DFT results

- MoPt2Zn (space group P4/mmm): r2SCAN imaginary part of the interband dielectric function at 0.5 eV 106, imaginary part of the interband dielectric function at 0.75 eV 68, imaginary part of the interband dielectric function at 1 eV 55, imaginary part of the interband dielectric function at 1.25 eV 42, imaginary part of the interband dielectric function at 1.5 eV 34, imaginary part of the interband dielectric function at 2 eV 23
- AgMg₃Sr₂ (space group R3̄m, No. 166): r2SCAN imaginary part of the interband dielectric function at 0.5 eV 77, imaginary part of the interband dielectric function at 0.75 eV 35, imaginary part of the interband dielectric function at 1 eV 33, imaginary part of the interband dielectric function at 1.25 eV 22, imaginary part of the interband dielectric function at 1.5 eV 16, imaginary part of the interband dielectric function at 2 eV 6.6
- CuMg₃ (space group Pnma, No. 62): r2SCAN imaginary part of the interband dielectric function at 0.5 eV 128, imaginary part of the interband dielectric function at 0.75 eV 100, imaginary part of the interband dielectric function at 1 eV 80, imaginary part of the interband dielectric function at 1.25 eV 50, imaginary part of the interband dielectric function at 1.5 eV 26, imaginary part of the interband dielectric function at 2 eV 12
- TmNi4Cd (space group F-43m): r2SCAN imaginary part of the interband dielectric function at 3 eV 9.2, imaginary part of the interband dielectric function at 5 eV 7.0
- Fe₂PdRh (space group P4/mmm, No. 123): r2SCAN imaginary part of the interband dielectric function at 3 eV 17, imaginary part of the interband dielectric function at 5 eV 6.3
- Ag₅As (space group Amm2, No. 38): r2SCAN imaginary part of the interband dielectric function at 3 eV 7.2, imaginary part of the interband dielectric function at 5 eV 4.7
- NiPtSr₂ (space group Amm2, No. 38): r2SCAN imaginary part of the interband dielectric function at 3 eV 8.2, imaginary part of the interband dielectric function at 5 eV 5.2
- Al₃PdPt (space group P3m1, No. 156): r2SCAN imaginary part of the interband dielectric function at 3 eV 9.9, imaginary part of the interband dielectric function at 5 eV 8.3
- Au₃PtSn₄Sr₂ (space group P4̄m2, No. 115): r2SCAN imaginary part of the interband dielectric function at 3 eV 10, imaginary part of the interband dielectric function at 5 eV 6.2
- LaWN3 (space group Amm2): r2SCAN imaginary part of the interband dielectric function at 0.5 eV 2.1, imaginary part of the interband dielectric function at 0.75 eV 4.5, imaginary part of the interband dielectric function at 1 eV 5.4, imaginary part of the interband dielectric function at 1.25 eV 4.6, imaginary part of the interband dielectric function at 1.5 eV 3.7, imaginary part of the interband dielectric function at 2 eV 3.2
- PdY (space group Pnma, No. 62): r2SCAN imaginary part of the interband dielectric function at 0.5 eV 45, imaginary part of the interband dielectric function at 0.75 eV 46, imaginary part of the interband dielectric function at 1 eV 35, imaginary part of the interband dielectric function at 1.25 eV 25, imaginary part of the interband dielectric function at 1.5 eV 19, imaginary part of the interband dielectric function at 2 eV 14
- BaGa2Si2 (space group Pnma): r2SCAN imaginary part of the interband dielectric function at 0.5 eV 19, imaginary part of the interband dielectric function at 0.75 eV 11, imaginary part of the interband dielectric function at 1 eV 9.2, imaginary part of the interband dielectric function at 1.25 eV 11, imaginary part of the interband dielectric function at 1.5 eV 12, imaginary part of the interband dielectric function at 2 eV 22
- TiRhPdIn (space group F-43m): r2SCAN imaginary part of the interband dielectric function at 0.5 eV 60, imaginary part of the interband dielectric function at 0.75 eV 46, imaginary part of the interband dielectric function at 1 eV 23, imaginary part of the interband dielectric function at 1.25 eV 24, imaginary part of the interband dielectric function at 1.5 eV 19, imaginary part of the interband dielectric function at 2 eV 16
- CuPtZn₂ (space group P4/mmm, No. 123): r2SCAN imaginary part of the interband dielectric function at 0.5 eV 54, imaginary part of the interband dielectric function at 0.75 eV 39, imaginary part of the interband dielectric function at 1 eV 19, imaginary part of the interband dielectric function at 1.25 eV 11, imaginary part of the interband dielectric function at 1.5 eV 7.3, imaginary part of the interband dielectric function at 2 eV 5.4
- Au₄BaSr₂ (space group Immm, No. 71): r2SCAN imaginary part of the interband dielectric function at 3 eV 6.0, imaginary part of the interband dielectric function at 5 eV 5.1
- NiAs-type CoSb (space group P63/mmc): r2SCAN imaginary part of the interband dielectric function at 3 eV 11, imaginary part of the interband dielectric function at 5 eV 11